At the PBEsol+SOC level, the (100) surface plane of NdRh2Ge2 (neodymium rhodium germanide) in I4/mmm (slab thickness = 4.1 Å) shows a surface energy per unit area of 1.67 J/m2.

According to r2SCAN+SOC, the (10-10) surface of Rh3Sn in P63/mmc (9.6 Å film) has a density of states N(E) averaged over approximately EF ± 0.2 eV of 0.816 states/eV per atom.

At the r2SCAN meta-GGA level, W_Ta in Ba2AlTaO6 (barium aluminum tantalum oxide) in Fm-3m (1-in-4 replacement) shows a total spin moment ms of the cell of 1 Bohr magnetons.

According to GGA-PBEsol, Ru substituting for In (site 1 of 7) in In7P4As3 in R3m (1 in 21) (remark: doubtful: it relaxed to a cell whose proportions differ from the given one's by over 8%) has a total spin moment ms of the cell of 0.556 Bohr magnetons and a largest local spin magnetic moment μ_spin of 0.230 Bohr magnetons.

At the HSE06+D3(BJ) level, Se_Cl in N5S5Cl in C2/c (1-in-4 replacement) (remark: doubtful: it includes the strain energy of another functional's geometry) shows a ΔE_sub of 2.56 eV.

At the AM05 level, the Sc-Ga compound Sc3Ga in Pm-3m shows a density of states N(E) averaged over approximately EF ± 0.4 eV of 1.349 states/eV per atom.

According to HSE06 hybrid DFT, the (001) surface plane of Zr-Rh-Au compound Zr2RhAu6 in C2/m (slab thickness = 12.5 Å) (remark: doubtful: it includes the strain energy of another functional's geometry) has a surface energy per unit area of 1.62 J/m2.

According to GGA-PBEsol, the Ti-Ni-Cu compound Ti2Ni3Cu in P-3m1 has a lowest zone-center optical phonon frequency (negative if imaginary) of 98.72 cm⁻¹.

According to PBEsol+DMFT, Cd_Ga in Mn-Fe-Ni-Ga compound MnFeNiGa in F-43m (1-in-8 replacement) has a largest screened d-shell local moment in the paramagnetic phase of 3.240 Bohr magnetons and a highest instantaneous on-site magnetic moment of the d electrons of 3.466 Bohr magnetons.

At the r2SCAN meta-GGA level, Ag substituting for Ni (next to 4 Fe, 4 Ni and 4 Zn) in FeNi4Zn3 in P4/mmm (25% Ag) shows an a-axis length of 2.687 Å, a length of lattice vector c of 13.81 Å, an average of the 12 shortest interatomic distances from the doping site of 2.776 Å and a relative change in mean atomic volume of 7.899 %.

According to r2SCAN meta-GGA, LaB2C in R-3m has a formation energy per atom of -0.56 eV atom⁻¹.

At the r2SCAN meta-GGA level, the (001) surface plane of Zr-Ta-Mo compound ZrTa5Mo6 in Immm (slab thickness = 6.8 Å) shows a calculated band-gap energy of 0.00 eV.